Simulation summary

Calculations on AlSb (F-43m) with C on 3.12% of the Sb sites (5.4×10²⁰ cm⁻³) (periodic array of neutral dopants, at the undoped r2SCAN+rVV10 lattice, no spin-orbit coupling) with HSE06 on r2SCAN geometries (remark: not checked against measurements) yield a L-valley energy relative to the conduction band minimum in the undoped host of 0.191 eV, a dopant-induced change in the L-valley offset from the conduction band edge of -0.030 eV, a Γ-valley energy relative to the conduction band minimum in the undoped host of 0.527 eV and a doping-induced change in the conduction valley offset EΓ − Ec of 0.005 eV.

Calculations on Zn-doped AlSb (F-43m, 2.7×10²⁰ cm⁻³, 1.56% of Al sites substituted) (periodic array of neutral dopants, at the undoped r2SCAN+rVV10 lattice, no spin-orbit coupling) with TASK on r2SCAN geometries (remark: not checked against measurements) yield a L-valley energy relative to the conduction band minimum in the undoped host of 0.373 eV, a dopant-induced change in the L-valley offset from the conduction band edge of -0.008 eV, a Γ-valley energy relative to the conduction band minimum in the undoped host of 0.956 eV and a doping-induced change in the conduction valley offset EΓ − Ec of -0.009 eV.

Calculations on ZnTe (F-43m) at 6.25% Br occupancy of the Te site (1.1×10²¹ Br atoms per cm³) (periodic array of neutral dopants, at the undoped r2SCAN+rVV10 lattice, no spin-orbit coupling) with HSE06 on r2SCAN geometries (remark: not checked against measurements) yield a L-valley energy relative to the conduction band minimum in the undoped host of 0.398 eV and a dopant-induced change in the L-valley offset from the conduction band edge of 0.227 eV.

With HSE06 on r2SCAN geometries, we obtain for C-doped AlSb (F-43m, 5.4×10²⁰ cm⁻³, 3.12% of Al sites substituted) (periodic array of neutral dopants, at the undoped r2SCAN+rVV10 lattice, no spin-orbit coupling) (remark: not checked against measurements) a L-valley energy relative to the conduction band minimum in the undoped host of 0.191 eV, a dopant-induced change in the L-valley offset from the conduction band edge of 0.020 eV, a Γ-valley energy relative to the conduction band minimum in the undoped host of 0.527 eV and a doping-induced change in the conduction valley offset EΓ − Ec of -0.003 eV.

Calculations on GaP (F-43m) with Zn on 3.12% of the Ga sites (7.7×10²⁰ cm⁻³) (periodic array of neutral dopants, at the undoped r2SCAN lattice, no spin-orbit coupling) with TASK on r2SCAN geometries (remark: not checked against measurements) yield a L-valley energy relative to the conduction band minimum in the undoped host of 0.232 eV, a dopant-induced change in the L-valley offset from the conduction band edge of -0.007 eV, a Γ-valley energy relative to the conduction band minimum in the undoped host of 0.797 eV and a doping-induced change in the conduction valley offset EΓ − Ec of 0.004 eV.